DFT results

compound & symmetry & system & method & result & measured \\
\hline
B2 NiMn & Pm-3m, #221 & - & PBEsol & electronic density of states near the Fermi level (within about 0.4 eV) 0.787 states/eV per atom; spin polarization near the Fermi level -40.41 %; maximum spin magnetic moment on a single atom 3.428 Bohr magnetons & - \\
GaAl2 & C2/c & - & PBEsol & electronic density of states near the Fermi level (within about 0.2 eV) 0.380 states/eV per atom & - \\
h-BN-type MgO(10-10) & - & 18.1 Å thick layer & HSE06@PBE & ionisation energy 6.5 eV & MgO (Fm-3m): ionisation energy = 9.1 eV (UPS) \\
ordered In0.5Al0.5N & R-3m, #166 & v_In^{×} defect, biaxial ε_∥ = -0.5%, (0001) plane in the ordered lattice's basis, cell size 28 atoms, μ_i at pure-element values & MACE-MPA-0 (machine-learned potential) & E_f 1.3 eV & - \\